DFT results

1. In4PAsSb2 (I-42m): revPBE0 (remark: doubtful: it includes the strain energy of another functional's geometry) energy difference ΔE with respect to the P-4m2 ordered configuration -6.970 meV per atom
2. CuInSe2 (Ima2), Ima2 order: N12-SX (remark: doubtful: it includes the strain energy of another functional's geometry) energy difference ΔE with respect to the P-4m2 ordered configuration 32.88 meV per atom